DFT results

formula & symmetry & case & method & remark & result \\
\hline
bulk InP (F-43m) in which 3.12% of the phosphorus sites are occupied by carbon (impurity density 6.1×10²⁰ cm⁻³) & - & periodically repeated neutral impurity, at the pure host's r2SCAN+rVV10 lattice constants, SOC not included & LAK on r2SCAN geometries & the same calculation in HSE06 missed its lab check & rise of the absorption edge (undoped host with as many holes in rigid bands) 0.315 eV; optical effective mass (undoped host with as many holes in rigid bands) 0.551 m_e; unscreened plasma energy (undoped host with as many holes in rigid bands) 1.24 eV \\
the reaction Ir(EtCp)(cod)* → Ir(cyclo[C(CHCH3)CHCHCHCH])(cod)* + H* on Ir(111) precovered with 3.7 NH per nm² & - & 1.61 nm² cell, cod: 1,5-cyclooctadiene & harmonic transition-state theory on RPBE//rev-vdW-DF2 & the search may have missed a lower arrangement of the layer; may be too fast, as any rise to the separated fragments isn't counted; the reactant is unbound in this method, so this means little & log10 of the forward rate constant in s⁻¹ (200 °C) -1.3; log10 of the forward rate constant in s⁻¹ (300 °C) 1.2; log10 of the forward rate constant in s⁻¹ (400 °C) 3.0 \\
gaseous SiMe(vinyl) & - & name: methyl(vinyl)silicon & r2SCAN-D4//ωB97X-D3(BJ) & not checked against measurements & vertical ionization energy 7.91 eV; adiabatic ionization energy 7.43 eV; vertical electron affinity 0.80 eV; adiabatic electron affinity 1.01 eV; anion vertical detachment energy 1.12 eV \\
an extra Cu atom in amorphous SnO2 & - & charge +1, mean over cells & r2SCAN meta-GGA & not checked against measurements; a learned potential made the glass; charge or spin leaves the guest in some cells; an electronic state is unsure; may be too low, as a lower state was found & barrier to migrate 10 Å from its lowest site 2.38 eV \\
hydroxylated monoclinic HfO2 (-111) facet with 2.3 terminal OH and 2.3 μ-OH groups per nm² & - & C atom (in CH3O3S; bonded to 3 H and S) of the adsorbed product of the step OH* + MeSO3H → O3SMe* + H2O, adsorbed at an areal density of 0.76/nm² & HSE06 ΔSCF on r2SCAN+rVV10 geometries & its lab check passed, but had no case like this; the product may have lower forms & core-level C 1s binding energy (from the vacuum level of the adsorbate-free surface, calibrated to one measured line) 291.37 eV \\
the aqueous conversion of [Zn(C2H4O7P2)(H2O)3]²⁻ (distorted trigonal bipyramidal, singlet, ligand bound by 2 phosphoryl O, protonated at alcohol O) to [Zn(C2H5O7P2)(OH)(H2O)2]²⁻ (tetrahedral, singlet, ligand bound by 1 phosphoryl O, protonated at alcohol O and phosphoryl O) & - & balanced by liquid water; ligand, in any protonation state: 1-hydroxyethane-1,1-diphosphonate & r2SCAN-D4/SMD//B3LYP-D4 with no outer waters & not checked against measurements & standard Gibbs energy change at 25 °C 9.5 kJ/mol \\
amorphous InGaZnO4 & - & Zn atom (neighbours O at 1.94, 1.96, 1.97 and 2.13 Å; nearest metal Zn at 2.87 Å; 2.11 Å from the defect) at an O vacancy (charge +2; the missing O was bonded to 1 In and 3 Zn; nearest metals Zn at 2.0 Å, Zn at 2.1 Å, In at 2.3 Å, Zn at 2.6 Å and In at 3.2 Å) & LAK on r2SCAN geometries & such values missed their lab check; a learned potential made the glass & quadrupole coupling C_Q of ⁶⁷Zn 23.4 MHz; field-gradient asymmetry η 0.82 \\
Re single atom on freestanding graphene with a V6 hole (one C6 ring removed) edged by 6 substitutional O atoms & - & - & RPBE on r2SCAN+rVV10 geometries & not checked against measurements; a lower state that displaces an atom of the sheet isn't counted & barrier to pass through the sheet from its deepest site 2.30 eV \\
InMe3 adsorbed on hydroxylated wurtzite ZnO(10-10), with 3.0 terminal OH, 3.0 bridging OH and 3.0 H2O per nm² & - & not dissociated, surface concentration 0.75E14 cm-2 & RPBE-D3//r2SCAN+rVV10 & not checked against measurements; a bond of the surface opens & adsorption energy (negative if bound) -0.92 eV \\
the reaction H2* → 2 H* on Rh(111) precovered with 2.5 (Cp) per nm² & - & 1.57 nm² cell & rev-vdW-DF2 & this method missed its lab check on clean surfaces' barriers; the clean surface's cell may differ in width; the top lies below the separated reactants or products & energy of the transition state less that on the clean surface, both relative to the gas 0.20 eV \\
Sr-doped ferroelectric HfO2 (Pca21, 6.25% cation substitution, 3.12% of O sites vacant for charge compensation) with dopants filling adjacent (001) cation planes one after another & - & zero external stress, Hf30Sr2O62 periodic cell, one domain, index 1 for the long axis and 3 for the polar axis, pointing along P relative to fluorite & r2SCAN+rVV10 & not checked against measurements & elastic constant C44 85 GPa; elastic constant C55 79 GPa; elastic constant C66 111 GPa \\
alpha-GeTe & R3m, rhombohedral & Co at the Ge position, atoms exchanged with reservoirs of the pure elements & r2SCAN+rVV10 with HSE06 band edges & not checked against measurements & formation energy with Fermi level in mid gap 0.38 eV; most stable charge with Fermi level in mid gap -1 e \\